{"compound": "hexagonal KNbO2", "space_group": "P6_3/mmc", "method": "LAK", "calculated electronic band gap [eV]": 1.4}
{"compound": "trigonal B2NP", "space_group": "P3m1", "system": "+1.5% biaxial strain in (0001), no Poisson relaxation", "method": "DFT (LDA)", "harmonic average of the effective mass of holes over crystal directions [m_0]": 0.338}